First-principles data

formula, space group, theory, result
rhombohedral CrAlO3, R3c, r²SCAN+U, shear modulus 141 GPa; Young's modulus E 354 GPa
VS3, P21/m, DFT-HSE06, theoretical bandgap 1.54 eV